Relaxed structures from a DFT study of a Si dangling bond (backed by three Si, a centre of the Pb family) near the interface of SiO2 on Si0.75Ge0.25(110) strained to Si

They can include metastable forms and reference structures, such as a clean host or a free molecule. Learned potentials proposed many of the starting structures, and made any amorphous part.

A reaction's end (FGe24H7O73Si128), relaxed in r2SCAN:
233
Lattice="10.8886 0 0 0 11.5491 0 -0.1192 0.8476 31.2664" pbc="T T T"
Si 1.452 4.099 0.599
Si 1.477 7.912 0.62
Si 1.524 0.353 0.694
Si 7.972 2.157 0.689
Si 2.836 6.007 0.722
Si 7.981 6.136 0.652
Si 2.896 2.258 0.843
Si 6.744 4.155 0.846
Si 6.65 8.045 0.798
Si 2.732 9.897 0.779
Si 8.006 9.966 0.782
Si 6.594 0.267 0.875
Si -0.003 0.305 2.542
Si 9.497 2.205 2.515
Si 10.875 4.137 2.5
Si 9.487 6.055 2.493
Ge 0.018 7.97 2.552
Si 9.508 9.931 2.594
Si 4.006 6.062 2.748
Si 5.326 0.273 2.811
Si 4.051 2.221 2.838
Ge 5.419 4.156 2.806
Ge 5.373 8.013 2.783
Si 3.975 9.924 2.762
Si 8.145 2.207 4.499
Si 1.27 4.177 4.519
Si 8.19 6.067 4.515
Si 1.229 0.281 4.575
Si 6.775 0.3 4.634
Si 2.653 6.062 4.636
Si 1.284 7.961 4.614
Ge 8.176 9.913 4.598
Ge 2.598 2.219 4.677
Si 6.848 4.151 4.673
Si 6.806 7.962 4.665
Ge 2.629 9.915 4.688
Si 10.835 0.259 6.533
Ge 9.452 2.183 6.507
Ge 10.851 4.165 6.517
Si 4.069 6.057 6.528
Si 9.483 6.104 6.485
Si 5.447 0.268 6.577
Ge 4.066 2.22 6.615
Si 5.457 4.158 6.568
Si 5.424 7.984 6.575
Si 10.85 7.993 6.557
Si 4.072 9.909 6.598
Si 9.498 9.901 6.583
Ge 8.11 6.073 8.44
Ge 1.333 0.278 8.49
Si 6.779 0.276 8.505
Si 8.111 2.201 8.489
Si 1.324 4.118 8.496
Si 6.761 4.114 8.506
Ge 2.705 6.062 8.492
Si 1.325 8.007 8.486
Si 6.737 8.017 8.531
Si 2.725 9.884 8.527
Si 8.134 9.908 8.503
Si 2.69 2.231 8.552
Si 9.477 2.196 10.41
Si -0.024 4.094 10.421
Si 4.066 6.094 10.443
Ge 9.532 6.07 10.411
Si 0.005 8.027 10.44
Si 9.503 9.908 10.419
Si 4.002 2.21 10.483
Ge 5.405 4.133 10.472
Si 5.418 7.996 10.486
Si 4.024 9.871 10.49
Ge 5.394 11.823 10.46
Si 10.842 11.829 10.453
Si 8.123 2.198 12.337
Si 2.668 2.194 12.41
Si 1.308 4.108 12.36
Si 6.774 4.1 12.424
Ge 2.665 6.071 12.361
Ge 8.125 6.06 12.396
Si 1.297 8.026 12.416
Si 6.736 8 12.44
Si 2.695 9.907 12.435
Ge 8.153 9.906 12.391
Si 1.333 11.813 12.373
Si 6.767 11.84 12.413
Si 4.048 2.175 14.317
Ge 9.509 2.221 14.269
Si 5.415 4.076 14.34
Si -0.002 4.155 14.302
Ge 4.094 6.071 14.333
Si 9.521 6.068 14.319
Si 5.41 11.829 14.334
Si -0.037 7.985 14.364
Si 5.416 8.04 14.396
Si 4.021 9.925 14.403
Si 9.479 9.872 14.377
Ge 0.008 11.787 14.363
Si 1.452 4.1 16.152
Ge 8.062 6.059 16.203
Si 2.773 2.169 16.277
Ge 8.185 2.195 16.286
Si 6.725 4.095 16.279
Si 2.723 6.036 16.261
Si 8.073 9.913 16.26
Si 6.743 11.828 16.267
Ge 1.306 7.974 16.368
Si 6.684 8.026 16.385
Si 2.708 9.926 16.395
Si 1.347 11.85 16.352
Si 0.17 4.194 18.055
Si 9.506 5.943 18.051
Si 4.107 2.182 18.233
Si 9.653 2.324 18.191
Si 4.025 6.002 18.2
Si 9.413 9.962 18.163
Si 5.449 11.798 18.232
Si 5.43 4.116 18.253
Si 10.665 7.968 18.252
Si -0.041 11.81 18.277
Si 5.293 7.948 18.365
Si 3.998 9.973 18.404
H 3.18 2.169 19.405
O 8.624 2.76 19.406
O 8.599 5.513 19.365
O 1.029 4.343 19.469
O 3.063 6.033 19.535
O 8.52 10.078 19.548
O 6.447 11.738 19.544
O 6.382 4.118 19.608
O 0.844 11.576 19.647
O 6.129 7.663 19.779
O 3.116 10.265 19.781
Si 7.961 4.14 19.949
Si 1.896 5.345 20.406
Si 0.261 7.912 20.538
Si 7.438 10.849 20.46
Si 1.759 10.637 20.604
O 0.989 6.533 21.022
O 1.059 9.241 21.017
H 9.822 7.945 21.182
Si 6.129 8.177 21.309
O 6.653 9.708 21.298
O 8.269 4.153 21.508
O 8.136 11.87 21.501
O 2.529 4.49 21.605
O 4.643 8.19 21.965
O 1.944 11.445 21.98
O 7.005 7.203 22.285
O 4.976 3.963 22.524
O 3.108 2.085 22.56
Si 3.378 3.675 22.678
Si 7.734 0.823 22.986
O 6.658 2.019 22.951
Si 8.732 4.599 22.969
O 9.195 6.158 23.058
Si 2.109 0.97 23.176
O 9.973 3.7 23.452
Si 8.099 7.278 23.497
Si 6.098 3.397 23.564
Si 4.437 8.316 23.569
O 0.741 1.683 23.682
O 8.409 8.873 23.657
O 7.002 11.167 23.739
O 9.059 1.247 23.784
O 7.369 4.366 23.84
O 3.191 9.273 23.892
Si 10.227 2.279 24.192
O 2.937 4.072 24.191
O 4.06 6.844 24.155
O 5.804 8.922 24.227
Si 7.211 9.724 24.391
O 2.752 11.773 24.468
H 0.447 9.232 24.772
O 0.866 10.076 24.948
O 5.319 3.21 24.984
Si 2.476 10.25 24.967
O 7.795 6.867 25.057
Si 3.882 3.781 25.481
Si 3.596 6.657 25.705
O 10.119 2.546 25.796
O 1.993 6.916 25.89
O 7.591 9.984 25.94
O 10.271 7.191 26.082
O 4.015 5.196 26.25
O 9.056 4.904 26.327
Si 8.798 6.503 26.281
O 3.178 2.707 26.436
O 3.079 9.972 26.445
H 6.159 12.048 26.44
O 4.417 7.762 26.504
Si 0.769 7.117 26.924
Si 9.464 3.467 26.955
Si 6.686 10.809 27.02
Si 4.121 9.113 27.357
O 5.541 9.817 27.509
O 8.154 7.079 27.647
O 8.155 2.807 27.663
O 0.966 8.468 27.786
O 1.425 1.43 27.88
Si 2.663 2.464 27.931
O 0.728 5.954 28.026
O 10.497 3.647 28.194
O 7.53 11.15 28.351
O 2.177 3.845 28.627
O 9.9 12.174 28.599
O 9.671 9.578 28.699
F 3.598 10.905 28.718
O 3.824 1.817 28.819
Si 0.752 4.578 28.842
O 3.734 8.446 28.806
H 2.66 10.79 28.871
O 7.722 4.976 29.041
Si 7.525 6.562 29.039
Si 0.335 9.274 29.016
Si 0.555 12.261 29.016
Si 7.582 3.383 29.071
O 5.954 6.949 29.141
O 1.129 10.716 29.105
Si 8.924 10.969 29.081
O 6.014 3.063 29.207
Si 4.758 7.777 29.863
Si 4.837 2.276 29.965
O 8.363 7.123 30.324
O 8.395 2.839 30.378
O 0.512 4.853 30.418
O 0.692 1.39 30.469
O 0.509 8.592 30.466
O 8.796 10.997 30.684
O 5.491 1.049 30.796
O 3.845 6.799 30.778
O 5.471 8.908 30.79
O 3.991 3.204 30.986
H 5.671 5.024 30.986
H 3.628 10.776 30.971

A reaction's end (FGe24H7O73Si128), relaxed in r2SCAN:
233
Lattice="10.8886 0 0 0 11.5491 0 -0.1192 0.8476 31.2664" pbc="T T T"
H 4.309 8.501 0.266
Si 1.512 4.109 0.531
Si 2.86 6.051 0.644
Si 8.009 6.054 0.644
Si 1.397 7.904 0.642
Si 1.394 0.408 0.652
Si 7.952 2.146 0.659
H 3.866 8.138 0.739
Si 2.891 2.217 0.772
Si 6.703 4.125 0.827
Si 6.789 8.017 0.797
Si 2.569 9.967 0.761
Si 8.09 9.953 0.799
Si 6.637 0.22 0.869
Si 9.48 2.24 2.493
Si 0.042 4.13 2.466
Si 9.51 6.016 2.485
Si 10.849 0.341 2.552
Ge 0.001 7.959 2.593
Si 9.533 9.939 2.629
Si 4.015 6.085 2.697
Ge 5.391 8.043 2.738
Si 3.939 9.948 2.717
Si 5.321 0.275 2.777
Si 4.033 2.215 2.787
Ge 5.396 4.155 2.789
Si 8.131 2.223 4.48
Si 1.291 4.179 4.5
Si 8.185 6.058 4.494
Si 1.227 0.3 4.562
Si 6.765 0.308 4.611
Si 2.67 6.07 4.602
Si 1.291 7.96 4.623
Si 6.807 7.965 4.638
Ge 8.167 9.923 4.6
Ge 2.613 2.221 4.655
Si 6.827 4.156 4.66
Ge 2.622 9.928 4.669
Si 10.833 0.269 6.519
Ge 9.448 2.194 6.487
Ge 10.857 4.171 6.494
Si 4.07 6.065 6.509
Si 9.48 6.106 6.468
Si 5.449 0.275 6.563
Ge 4.068 2.224 6.601
Si 5.453 4.165 6.562
Si 5.426 7.99 6.554
Si 10.848 7.997 6.556
Si 4.073 9.917 6.578
Si 9.498 9.909 6.578
Ge 8.112 6.079 8.428
Ge 1.331 0.285 8.478
Si 6.782 0.282 8.492
Si 2.689 2.237 8.537
Si 8.113 2.209 8.476
Si 1.322 4.125 8.481
Si 6.761 4.121 8.498
Ge 2.704 6.069 8.476
Si 1.323 8.013 8.483
Si 6.738 8.023 8.515
Si 2.725 9.891 8.511
Si 8.136 9.915 8.499
Si 10.843 0.285 10.445
Si 9.479 2.203 10.399
Si -0.022 4.102 10.412
Si 4.065 6.101 10.432
Ge 9.531 6.077 10.403
Si 0.006 8.033 10.439
Si 9.502 9.914 10.417
Ge 5.395 11.83 10.448
Si 4.001 2.217 10.471
Ge 5.405 4.14 10.464
Si 5.419 8.002 10.474
Si 4.024 9.878 10.476
Si 8.124 2.205 12.328
Si 2.67 2.2 12.401
Si 1.31 4.115 12.354
Si 6.772 4.107 12.418
Ge 2.668 6.077 12.357
Ge 8.125 6.066 12.391
Si 1.298 8.032 12.414
Si 6.734 8.005 12.433
Si 2.698 9.912 12.425
Ge 8.152 9.911 12.39
Si 1.334 11.818 12.366
Si 6.766 11.847 12.404
Si 4.048 2.181 14.311
Ge 9.512 2.227 14.259
Si 5.418 4.082 14.339
Si 0 4.162 14.3
Ge 4.092 6.076 14.336
Si 9.52 6.073 14.316
Si 5.411 11.835 14.328
Si -0.036 7.99 14.362
Si 5.419 8.043 14.396
Si 4.024 9.929 14.395
Si 9.478 9.876 14.379
Ge 0.008 11.791 14.357
Si 1.449 4.106 16.158
Ge 8.071 6.062 16.208
Si 2.77 2.175 16.27
Ge 8.194 2.2 16.278
Si 6.732 4.098 16.277
Si 2.722 6.042 16.27
Si 8.075 9.916 16.267
Si 6.749 11.834 16.26
Si 1.346 11.855 16.347
Ge 1.299 7.979 16.371
Si 6.686 8.027 16.391
Si 2.705 9.929 16.384
Si 0.179 4.198 18.073
Si 9.509 5.945 18.065
Si 4.105 2.185 18.224
Si 9.659 2.328 18.188
Si 5.434 4.114 18.248
Si 4.027 5.997 18.211
Si 9.409 9.972 18.177
Si 5.447 11.802 18.218
Si 10.662 7.976 18.263
Si -0.036 11.815 18.278
Si 5.287 7.949 18.371
Si 4 9.977 18.387
H 3.18 2.171 19.398
O 8.617 2.755 19.394
O 8.594 5.508 19.373
O 1.037 4.343 19.49
O 6.434 11.741 19.538
O 6.377 4.113 19.61
O 3.088 6.004 19.564
O 8.521 10.104 19.565
O 0.852 11.585 19.648
O 6.105 7.678 19.799
O 3.125 10.272 19.765
Si 7.957 4.131 19.949
Si 1.905 5.34 20.433
Si 0.276 7.924 20.547
Si 7.424 10.867 20.467
Si 1.776 10.648 20.598
O 1.004 6.545 21.026
O 1.079 9.252 21.02
H 9.84 7.963 21.195
Si 6.112 8.197 21.328
O 6.646 9.725 21.309
O 8.269 4.125 21.509
O 8.092 11.901 21.512
O 2.512 4.498 21.658
O 4.627 8.225 21.993
O 1.988 11.46 21.967
O 6.991 7.221 22.299
O 3.125 2.1 22.614
O 4.967 3.991 22.573
Si 3.372 3.694 22.735
Si 7.711 0.839 23.008
O 6.618 2.02 23.012
Si 8.734 4.601 22.96
O 9.191 6.163 23.021
Si 2.108 0.976 23.176
O 9.981 3.72 23.461
Si 8.105 7.277 23.494
O 0.727 1.689 23.632
Si 6.091 3.421 23.608
Si 4.446 8.341 23.601
O 8.423 8.87 23.676
O 9.047 1.275 23.775
O 7.379 4.377 23.842
O 7.024 11.168 23.78
O 3.207 9.283 23.984
Si 10.23 2.287 24.178
O 4.117 6.862 24.198
O 5.824 8.928 24.238
O 2.939 4.087 24.255
Si 7.228 9.719 24.417
O 2.691 11.772 24.492
O 0.787 10.072 24.843
H 0.363 9.212 24.856
O 5.335 3.275 25.043
Si 2.387 10.256 24.99
O 7.832 6.844 25.054
Si 3.889 3.816 25.55
Si 3.63 6.711 25.741
O 10.152 2.519 25.786
O 2.033 7.001 25.875
O 7.575 9.944 25.98
O 10.315 7.13 26.093
O 9.078 4.858 26.323
O 4.009 5.245 26.311
Si 8.834 6.457 26.273
H 6.625 0.734 26.429
O 3.221 2.707 26.495
O 4.427 7.858 26.539
O 2.86 9.989 26.525
Si 0.815 7.043 26.933
Si 9.481 3.419 26.952
Si 6.746 10.935 26.982
O 5.296 10.299 27.209
Si 4.092 9.258 27.283
O 8.159 2.755 27.63
O 8.193 7.027 27.638
O 1.411 1.297 27.822
Si 2.673 2.292 27.944
O 0.903 5.759 27.884
O 0.957 8.313 27.91
O 10.498 3.58 28.204
O 7.463 10.987 28.429
O 9.871 12.07 28.528
O 2.192 3.631 28.732
O 9.625 9.47 28.699
O 3.818 1.529 28.79
Si 0.807 4.463 28.82
O 3.906 8.793 28.829
Si 7.519 3.317 29.012
O 7.584 4.913 28.961
Si 7.488 6.506 28.987
O 5.923 6.948 28.996
Si 0.535 12.145 28.977
O 5.961 2.922 29.101
Si 0.29 9.198 29.068
Si 8.913 10.878 29.079
O 1.061 10.621 29.169
Si 4.859 7.883 29.782
Si 4.841 2.086 29.906
O 8.337 2.829 30.338
O 8.321 7.01 30.296
O 0.625 1.382 30.396
O 0.545 4.872 30.366
O 0.384 8.519 30.535
O 5.811 8.888 30.644
O 3.861 6.96 30.678
F 3.383 11.027 30.719
O 8.86 10.975 30.689
O 5.606 0.944 30.753
O 3.995 3.018 30.925
H 5.625 5.018 30.964

A reaction's end (FGe24H7O73Si128), relaxed in r2SCAN:
233
Lattice="10.8886 0 0 0 11.5491 0 -0.1192 0.8476 31.2664" pbc="T T T"
Si 1.432 4.076 0.599
Si 2.8 5.991 0.619
Si 1.445 7.898 0.624
Si 1.54 0.332 0.671
Si 7.948 2.185 0.67
Si 7.993 6.108 0.663
Si 2.738 9.866 0.729
Si 7.954 9.921 0.726
Si 6.617 0.28 0.937
Si 2.882 2.248 0.853
Si 6.709 4.164 0.857
Si 6.629 7.969 0.916
Si 10.869 0.283 2.505
Si 9.487 2.196 2.495
Si 10.871 4.119 2.507
Si 9.495 6.039 2.498
Si 9.479 9.911 2.547
Ge 0.01 7.965 2.561
Si 4.005 6.061 2.667
Si 3.986 9.9 2.727
Si 5.318 0.263 2.84
Si 4.052 2.215 2.838
Ge 5.408 4.155 2.823
Ge 5.385 7.994 2.896
Si 1.214 0.264 4.549
Si 8.14 2.195 4.489
Si 1.271 4.165 4.517
Si 8.195 6.053 4.524
Si 2.656 6.05 4.58
Si 1.285 7.949 4.609
Ge 8.181 9.904 4.585
Si 6.776 0.286 4.651
Ge 2.588 2.2 4.67
Si 6.848 4.142 4.679
Si 6.823 7.95 4.741
Ge 2.629 9.905 4.657
Si 10.837 0.248 6.522
Ge 9.453 2.173 6.498
Ge 10.856 4.152 6.519
Si 4.062 6.046 6.498
Si 9.489 6.09 6.49
Si 5.442 0.256 6.586
Ge 4.06 2.206 6.609
Si 5.451 4.147 6.566
Si 5.416 7.973 6.614
Si 10.854 7.982 6.555
Si 4.065 9.9 6.585
Si 9.501 9.891 6.573
Ge 8.108 6.062 8.441
Ge 1.329 0.268 8.485
Si 6.778 0.264 8.509
Si 8.109 2.19 8.482
Si 1.323 4.106 8.498
Si 6.756 4.102 8.504
Ge 2.703 6.05 8.474
Si 1.324 7.996 8.485
Si 2.721 9.875 8.519
Si 8.133 9.896 8.497
Si 2.689 2.219 8.55
Si 6.735 8.005 8.557
Si 9.474 2.186 10.405
Si -0.026 4.084 10.425
Si 4.061 6.083 10.435
Ge 9.528 6.059 10.414
Si 0.003 8.016 10.44
Si 9.5 9.897 10.416
Si 10.838 11.819 10.45
Si 3.999 2.199 10.482
Ge 5.401 4.123 10.471
Si 5.413 7.985 10.503
Si 4.02 9.861 10.486
Ge 5.392 11.812 10.461
Si 8.118 2.188 12.332
Si 2.664 2.184 12.41
Si 1.304 4.098 12.366
Si 6.767 4.09 12.425
Ge 8.12 6.049 12.399
Ge 2.662 6.061 12.359
Si 1.293 8.015 12.416
Si 2.691 9.897 12.433
Ge 8.149 9.895 12.39
Si 1.328 11.803 12.373
Si 6.763 11.83 12.414
Si 6.731 7.989 12.454
Si 4.042 2.166 14.319
Ge 9.504 2.212 14.263
Si -0.008 4.146 14.309
Si 5.411 4.067 14.344
Ge 4.087 6.061 14.338
Si 9.514 6.058 14.321
Si 5.404 11.82 14.334
Si -0.043 7.975 14.362
Si 5.411 8.029 14.41
Si 4.016 9.915 14.403
Si 9.472 9.861 14.377
Ge 0.001 11.777 14.362
Si 1.441 4.09 16.166
Ge 8.062 6.049 16.211
Si 2.763 2.16 16.277
Ge 8.184 2.186 16.279
Si 6.724 4.086 16.282
Si 2.711 6.026 16.268
Si 8.068 9.903 16.263
Si 6.74 11.819 16.264
Ge 1.294 7.965 16.369
Si 6.678 8.015 16.402
Si 2.694 9.917 16.391
Si 1.336 11.842 16.354
Si 0.171 4.186 18.081
Si 9.504 5.935 18.064
Si 4.097 2.173 18.23
Si 9.648 2.317 18.188
Si 4.012 5.985 18.208
Si 9.403 9.956 18.169
Si 5.434 11.787 18.22
Si 5.423 4.105 18.252
Si 10.659 7.965 18.258
Si -0.05 11.804 18.284
Si 5.269 7.937 18.374
Si 3.982 9.967 18.397
H 3.173 2.159 19.404
O 8.597 2.748 19.385
O 8.582 5.504 19.369
O 1.024 4.33 19.502
O 8.501 10.067 19.549
O 6.422 11.719 19.538
O 6.364 4.111 19.615
O 3.072 5.995 19.561
O 0.836 11.581 19.657
O 6.074 7.651 19.805
O 3.11 10.271 19.777
Si 7.946 4.126 19.944
Si 1.891 5.337 20.437
Si 0.261 7.921 20.542
Si 7.416 10.84 20.456
Si 1.758 10.645 20.609
O 0.987 6.542 21.025
O 1.062 9.248 21.024
H 9.821 7.958 21.181
Si 6.089 8.173 21.331
O 6.635 9.699 21.299
O 8.274 4.117 21.5
O 8.108 11.885 21.477
O 2.499 4.513 21.673
O 4.608 8.21 22.006
O 1.96 11.454 21.984
O 6.968 7.188 22.295
O 3.094 2.104 22.593
O 4.958 3.986 22.56
Si 3.363 3.692 22.734
Si 8.737 4.597 22.949
Si 7.71 0.836 22.964
O 6.633 2.031 22.961
O 9.193 6.158 23.01
Si 2.096 0.978 23.185
O 9.975 3.708 23.453
Si 8.1 7.268 23.473
Si 6.099 3.42 23.578
Si 4.433 8.337 23.615
O 8.417 8.865 23.594
O 0.717 1.679 23.675
O 6.988 11.159 23.691
O 9.036 1.258 23.763
O 7.378 4.384 23.827
O 3.205 9.291 24.007
Si 10.206 2.279 24.187
O 4.092 6.87 24.232
O 5.823 8.916 24.23
O 2.951 4.067 24.265
Si 7.23 9.719 24.337
O 2.722 11.793 24.492
O 0.824 10.112 24.93
O 5.36 3.262 25.02
O 7.834 6.875 25.045
H 0.391 9.257 24.951
Si 2.429 10.287 25.026
Si 3.923 3.804 25.543
O 10.086 2.538 25.79
Si 3.609 6.691 25.774
O 2.005 6.934 25.915
O 7.632 9.975 25.875
O 10.286 7.187 26.137
H 6.428 12.231 26.207
O 9.065 4.911 26.346
O 4.033 5.226 26.313
Si 8.804 6.509 26.294
O 3.3 2.69 26.513
O 2.958 10.044 26.544
O 4.387 7.817 26.613
Si 6.765 10.959 26.847
Si 9.451 3.461 26.958
Si 0.789 7.077 26.97
O 5.425 10.172 27.227
Si 4.135 9.248 27.328
O 8.115 2.838 27.65
O 8.119 7.08 27.644
O 1.435 1.348 27.803
Si 2.675 2.356 27.946
O 0.991 8.39 27.874
O 0.797 5.855 28.002
O 10.487 3.604 28.196
O 7.642 11.254 28.151
O 9.951 12.177 28.626
O 2.182 3.722 28.669
O 9.679 9.573 28.663
Si 0.771 4.496 28.848
O 3.765 1.608 28.888
O 3.87 8.851 28.883
Si 7.49 3.402 29.033
O 7.501 5.001 29.001
Si 7.45 6.601 29.029
Si 0.337 9.267 29.047
Si 8.94 10.976 29.016
Si 0.622 12.191 29.001
O 5.935 2.982 29.142
O 5.918 7.129 29.137
O 1.149 10.667 29.156
F 5.964 10.47 29.823
Si 4.662 7.842 29.883
Si 4.772 2.253 29.965
H 5.658 11.317 30.152
O 8.318 2.893 30.344
O 8.329 7.08 30.32
O 0.785 1.402 30.421
O 0.504 4.799 30.415
O 3.569 6.781 30.474
O 0.421 8.58 30.51
O 8.701 10.978 30.612
O 5.451 1.07 30.862
H 3.567 10.745 30.859
O 3.95 3.212 30.957
H 5.614 5.073 31.009
O 5.204 8.583 31.205

A reaction's end (FGe24H7O73Si128), relaxed in r2SCAN:
233
Lattice="10.8886 0 0 0 11.5491 0 -0.1192 0.8476 31.2664" pbc="T T T"
Si 1.466 4.126 0.586
Si 1.463 0.384 0.678
Si 7.967 2.187 0.69
Si 2.849 6.045 0.694
Si 7.987 6.142 0.662
Si 1.433 7.903 0.652
Si 2.88 2.261 0.83
Si 6.683 8.062 0.834
Si 2.648 9.914 0.775
Si 8.027 9.98 0.81
Si 6.618 0.284 0.888
Si 6.728 4.176 0.85
Si 9.498 2.238 2.514
Si 0.005 4.158 2.503
Si 9.488 6.061 2.504
Si 10.876 0.33 2.562
Ge 0.007 7.985 2.595
Si 9.513 9.952 2.622
Si 4.007 6.072 2.731
Si 3.949 9.934 2.743
Si 5.313 0.278 2.802
Si 4.035 2.224 2.831
Ge 5.408 4.159 2.81
Ge 5.362 8.027 2.786
Si 8.137 2.219 4.497
Si 1.273 4.189 4.527
Si 8.179 6.075 4.518
Si 1.226 0.298 4.586
Si 6.762 0.312 4.631
Si 2.656 6.072 4.628
Si 1.284 7.968 4.636
Ge 8.164 9.926 4.61
Ge 2.599 2.23 4.683
Si 6.837 4.159 4.678
Si 6.796 7.974 4.67
Ge 2.62 9.927 4.689
Si 10.829 0.268 6.54
Ge 9.444 2.192 6.508
Ge 10.845 4.173 6.52
Si 4.065 6.065 6.528
Si 9.474 6.111 6.49
Si 5.442 0.278 6.581
Ge 4.062 2.228 6.622
Si 5.452 4.166 6.575
Si 5.418 7.993 6.582
Si 10.842 8 6.571
Si 4.068 9.919 6.599
Si 9.491 9.91 6.592
Ge 8.104 6.078 8.447
Ge 1.326 0.283 8.497
Si 6.773 0.281 8.51
Si 8.105 2.207 8.493
Si 1.315 4.124 8.501
Si 6.755 4.119 8.513
Ge 2.698 6.067 8.492
Si 1.319 8.012 8.497
Si 6.732 8.022 8.537
Si 2.718 9.89 8.529
Si 8.128 9.914 8.512
Si 2.682 2.237 8.557
Si 9.47 2.199 10.415
Si -0.031 4.097 10.429
Si 4.058 6.097 10.447
Ge 9.525 6.073 10.42
Si 9.496 9.911 10.429
Si 3.994 2.213 10.488
Ge 5.398 4.136 10.478
Si -0.001 8.03 10.451
Si 5.411 7.998 10.491
Si 4.017 9.874 10.493
Ge 5.387 11.826 10.465
Si 10.835 11.831 10.459
Si 8.116 2.199 12.342
Si 2.661 2.194 12.416
Si 1.301 4.108 12.368
Si 6.765 4.101 12.43
Ge 2.658 6.071 12.368
Ge 8.118 6.06 12.405
Si 1.29 8.026 12.426
Si 6.728 7.999 12.445
Si 2.688 9.907 12.44
Ge 8.145 9.906 12.4
Si 1.326 11.813 12.378
Si 6.759 11.841 12.42
Si 4.04 2.173 14.324
Ge 9.502 2.219 14.274
Si 5.407 4.075 14.346
Si -0.009 4.154 14.312
Ge 4.083 6.068 14.343
Si 9.513 6.066 14.329
Si 5.402 11.827 14.341
Si -0.045 7.983 14.373
Si 5.407 8.036 14.4
Si 4.014 9.923 14.408
Si 9.47 9.869 14.387
Ge 0 11.784 14.366
Si 1.442 4.096 16.166
Ge 8.058 6.053 16.217
Si 2.763 2.165 16.283
Ge 8.181 2.192 16.292
Si 6.72 4.09 16.283
Si 2.713 6.033 16.275
Si 8.063 9.908 16.271
Si 6.737 11.825 16.274
Ge 1.294 7.97 16.38
Si 6.676 8.019 16.387
Si 2.699 9.92 16.4
Si 1.339 11.846 16.353
Si 0.167 4.188 18.075
Si 9.498 5.934 18.071
Si 4.097 2.174 18.238
Si 9.647 2.319 18.199
Si 4.019 5.99 18.212
Si 9.4 9.957 18.176
Si 5.44 11.791 18.237
Si 5.423 4.106 18.254
Si 10.653 7.963 18.266
Si -0.051 11.803 18.274
Si 5.288 7.937 18.366
Si 3.994 9.964 18.406
H 3.172 2.164 19.411
O 8.616 2.748 19.415
O 8.594 5.498 19.386
O 1.026 4.334 19.491
O 6.371 4.107 19.61
O 3.073 6.005 19.559
O 8.516 10.086 19.567
O 0.841 11.566 19.638
O 6.432 11.729 19.555
O 6.146 7.653 19.768
O 3.114 10.258 19.783
Si 7.948 4.125 19.961
Si 1.896 5.333 20.43
Si 0.261 7.908 20.549
Si 7.421 10.844 20.475
Si 1.755 10.634 20.599
O 0.993 6.532 21.032
O 1.059 9.239 21.022
H 9.826 7.939 21.199
Si 6.136 8.153 21.302
O 6.639 9.693 21.303
O 8.236 4.126 21.524
O 8.101 11.867 21.525
O 2.511 4.486 21.645
O 4.648 8.134 21.951
O 1.939 11.458 21.964
O 7.021 7.184 22.274
O 3.096 2.082 22.604
O 4.958 3.959 22.569
Si 3.36 3.673 22.724
Si 7.707 0.809 23.017
O 6.629 2.003 23.002
Si 8.713 4.578 22.979
O 9.197 6.131 23.051
Si 2.084 0.959 23.181
O 9.951 3.677 23.46
Si 8.113 7.262 23.488
Si 6.079 3.389 23.607
Si 4.438 8.287 23.551
O 8.415 8.86 23.641
O 0.715 1.669 23.682
O 9.036 1.228 23.812
O 3.195 9.254 23.843
O 6.986 11.142 23.766
O 7.357 4.357 23.864
Si 10.206 2.261 24.207
O 2.921 4.065 24.241
O 4.069 6.83 24.18
O 5.808 8.884 24.205
Si 7.21 9.689 24.389
O 2.695 11.728 24.467
H 0.356 9.167 24.772
O 0.793 10.021 24.773
Si 2.396 10.19 24.898
O 5.303 3.211 25.031
O 7.825 6.864 25.056
Si 3.865 3.776 25.533
Si 3.625 6.665 25.736
O 10.11 2.535 25.81
O 2.032 6.959 25.929
O 7.588 9.918 25.946
O 10.303 7.189 26.098
O 9.08 4.907 26.336
O 4.011 5.199 26.293
Si 8.825 6.506 26.286
O 2.902 9.848 26.397
H 6.573 12.227 26.41
O 3.163 2.698 26.489
O 4.479 7.772 26.523
Si 9.459 3.463 26.966
Si 0.794 7.106 26.957
Si 6.748 10.883 26.96
Si 4.104 9.172 27.249
O 5.336 10.18 27.203
O 8.172 7.086 27.645
O 8.132 2.826 27.661
O 1.396 1.367 27.907
O 0.961 8.418 27.876
Si 2.636 2.396 27.973
O 0.778 5.884 27.991
O 10.48 3.624 28.217
H 2.996 10.952 28.367
O 7.464 10.976 28.405
H 3.673 11.189 28.515
O 9.845 12.113 28.578
O 2.16 3.766 28.7
O 9.63 9.496 28.729
O 3.852 8.686 28.782
O 3.813 1.741 28.85
Si 0.75 4.54 28.858
O 7.668 5 29.032
Si 7.515 6.591 29.031
Si 0.503 12.203 29.04
Si 7.542 3.407 29.058
O 5.954 7.028 29.105
Si 0.298 9.236 29.086
Si 8.896 10.896 29.095
O 5.97 3.085 29.165
O 1.026 10.678 29.239
Si 4.788 7.893 29.837
Si 4.84 2.267 29.963
O 8.349 7.126 30.329
O 8.351 2.866 30.369
O 0.499 4.874 30.422
O 0.608 1.415 30.467
O 0.441 8.517 30.528
O 3.806 6.929 30.7
O 8.8 10.98 30.7
O 5.565 1.079 30.782
O 5.546 8.945 30.804
F 3.574 10.802 30.823
O 3.99 3.184 30.989
H 5.649 5.062 30.992
